| Compound | System | Functional | Remark | Result |
|---|---|---|---|---|
| oxidation of the Ge–Si bond in GeH3-SiH3 (a cluster model of SiGe) by aqueous H2O2 in the presence of F⁻ | stepwise oxidation mechanism, with 3 additional explicit waters, etchant as a preformed complex at 1 M | LC-ωPBE-D3(BJ)/SMD//B3LYP-D4 | this method missed its lab check | complexation free energy at 25 °C (reactant complex minus separated reactants) 23.1 kJ mol⁻¹; ΔG‡(TS1) vs. separated reactants (Si–F formation, 25 °C) 55.5 kJ mol⁻¹; IM1 Gibbs energy minus the sum of the isolated reactant Gibbs energies (bond unbroken, T = 25 °C) 50.6 kJ mol⁻¹; free energy of INT2 (bond broken, no replacement group bound) with respect to the isolated reactants at 25 °C 76.4 kJ mol⁻¹; free energy of the third intermediate referenced to infinitely separated reactants (bond cleaved, no new group in its place) at 25 °C 73.6 kJ mol⁻¹; Gibbs energy of the fourth transition state relative to the separated reactants (Ge-O forms and O-O breaks, 25 °C) 135.8 kJ/mol |
| reaction of the silicon oxynitride model cluster Si(OH)3-OSi(NH2)3 with aqueous F⁻ to break the Si–O bond | 3 extra explicit H2O, [etchant] = 1 M, associative pathway | LC-ωPBE-D3(BJ)/SMD//B3LYP-D4 | this method missed its lab check | complexation free energy at 25 °C (reactant complex minus separated reactants) 17.7 kJ mol⁻¹; ΔG‡(TS1) vs. separated reactants (Si–F formation, 25 °C) 53.1 kJ mol⁻¹; Gibbs energy of the addition intermediate at 25 °C measured from the isolated reactants 40.6 kJ mol⁻¹; Gibbs free energy of TS2 (Si–O bond cleavage) relative to the separated reactants at 25 °C 67.3 kJ mol⁻¹; Gibbs free energy change from the separated reactants to the product complex at 25 °C 39.4 kJ mol⁻¹ |
| Si-H bond scission in Si(SiH3)F2-H by F⁻ and NH4⁺ in aqueous solution (model of silicon) | associative route in 1 M pre-associated etchant with 3 extra explicit solvent waters | ωB97M-V/SMD//B3LYP-D4 | this method missed its lab check | complexation free energy at 25 °C (reactant complex minus separated reactants) 24.5 kJ mol⁻¹; Gibbs energy of the first transition state relative to the separated reactants (Si-F forms and Si-O forms, 25 °C) 50.0 kJ/mol; Gibbs energy of the addition intermediate at 25 °C measured from the isolated reactants 10.2 kJ mol⁻¹; G(TS2) − G(separated reactants) for Si–H cleavage with 3 H transfers at 25 °C 67.9 kJ mol⁻¹; Gibbs free energy change from the separated reactants to the product complex at 25 °C -109.0 kJ mol⁻¹ |
| the aqueous cleavage of the Sn-O bond of Sn(OH)-OSnOH (a cluster model of SnO) by HF2⁻ | 3 further explicit waters, etchant at 1 mol/L, a path on which the metal first binds the new group | ωB97M-V/SMD//B3LYP-D4 | this method missed its lab check; includes the metal's uptake of water; the metal may hold too few waters; forms with a further bridge, which can be much lower, were left out | complexation free energy at 25 °C (reactant complex minus separated reactants) -70.8 kJ mol⁻¹; Gibbs free energy of the first transition state (Sn-F bond formation and H transfer) relative to the separated reactants at 25 °C -63.2 kJ mol⁻¹; Gibbs free energy of the first intermediate (bond intact, new non-water ligand on the metal) relative to the separated reactants at 25 °C -94.2 kJ mol⁻¹; relative free energy of the second TS (reference: separated reactants), Sn–F bond forming as the Sn–O bond breaks, 25 °C -78.4 kJ mol⁻¹; free energy of intermediate 2, with the bond unbroken and a new non-aqua ligand on the metal centre, relative to the isolated reactants at 25 °C -115.5 kJ mol⁻¹; Gibbs free energy change from the separated reactants to the product complex at 25 °C -92.8 kJ mol⁻¹ |